{"formula": "a-Al2O3/β-Ga2O3(-201)", "case": "O vacancy (charge +2; 1.9 Å into the amorphous Al2O3 from the interface; nearest its centre are O at 1.4 Å, Al at 1.7 Å and O at 1.7 Å) in a stack", "xc": "PBEsol on HSE06 geometries", "remark": "atoms' shifts narrowly missed their lab check; one small model of the interface; the glass has partly ordered", "defect-induced Al 2p BE shift without final-state effects (one atom 3.2 Å from the defect center, higher signed value of the 2 site types there) [eV]": 1.37, "defect-induced ΔEB(O 1s) (initial state, one atom 3.3 Å from the defect center, lower of 2 distinct values there) [eV]": 0.25, "defect-induced O 1s BE shift without final-state effects (one atom 3.3 Å from the defect center, higher signed value of the 2 site types there) [eV]": 1.24, "change in initial-state O 1s binding energy caused by the defect at one atom 3.5 Å from its centre [eV]": 0.89, "change in initial-state Al 2p binding energy caused by the defect at one atom 3.6 Å from its centre [eV]": 0.32}